First-principles data

## Cu2Au4O3 (space group P42/nnm)
r2SCAN meta-GGA results
formation enthalpy: -0.14 eV atom⁻¹

## BeSi2Sb2 (space group P1, no. 1)
r2SCAN+rVV10 results
formation enthalpy: 0.07 eV atom⁻¹

## Co2Pd14S7 (space group Fmm2)
DFT (PBEsol) results
formation enthalpy: -0.28 eV atom⁻¹

## LaSc2NbS6 (space group P21/c)
r2SCAN+rVV10 results
formation enthalpy: -2.05 eV atom⁻¹

## SrNi4Si (space group Cccm)
r2SCAN meta-GGA results
formation enthalpy: -0.25 eV atom⁻¹

## Ti5O8 (space group R3)
r2SCAN+U results
formation enthalpy: -3.17 eV atom⁻¹

## Ni2Bi2S5 (space group C2/m, no. 12)
r2SCAN+rVV10 results
formation enthalpy: -0.42 eV atom⁻¹

## AlCo6Ge (space group P4/mmm, no. 123)
r2SCAN meta-GGA results
formation enthalpy: -0.13 eV atom⁻¹

## TcMnOs6 (space group P-6m2)
r2SCAN meta-GGA results
formation enthalpy: -0.01 eV atom⁻¹

## Hf3Eu3Sb4 (space group Pmma, no. 51)
r2SCAN meta-GGA results
formation enthalpy: -0.68 eV atom⁻¹

## V4Nb2O9 (space group P3c1, no. 158)
r2SCAN meta-GGA results
formation enthalpy: -2.60 eV atom⁻¹

## MoTe (space group P63/m, no. 176), without spin polarization
r2SCAN+rVV10 results
formation enthalpy: -0.24 eV atom⁻¹

## AuBO2 (space group Pnma, no. 62)
r2SCAN meta-GGA results
formation enthalpy: -1.41 eV atom⁻¹

## MoLa3O6 (space group R-3, no. 148)
r2SCAN+U results
formation enthalpy: -3.32 eV atom⁻¹

## Pd2CoZr (space group Pm, no. 6)
r2SCAN meta-GGA results
formation enthalpy: -0.55 eV atom⁻¹

## LaYIrO5 (space group C2/m)
r2SCAN meta-GGA results
formation enthalpy: -2.69 eV atom⁻¹

## YGeRuO6 (space group P312)
r2SCAN+rVV10 results
formation enthalpy: -2.21 eV atom⁻¹

## Ru2Ti (space group P21/m, no. 11)
r2SCAN meta-GGA results
formation enthalpy: -0.53 eV atom⁻¹

## B6O (space group Cmcm)
r2SCAN meta-GGA results
formation enthalpy: -0.75 eV atom⁻¹

## Ni3MoTi4 (space group Cmmm, no. 65)
r2SCAN meta-GGA results
formation enthalpy: -0.30 eV atom⁻¹

## FeAlO3 (space group R3c)
r2SCAN+U results
formation enthalpy: -2.52 eV atom⁻¹

## Hf3TiN5 (space group Cmc21)
r2SCAN meta-GGA results
formation enthalpy: -1.85 eV atom⁻¹

## Fe6Pd (space group R-3)
r2SCAN meta-GGA results
formation enthalpy: -0.02 eV atom⁻¹

## TiNi2O5 (space group P1, no. 1)
r2SCAN+U results
formation enthalpy: -1.77 eV atom⁻¹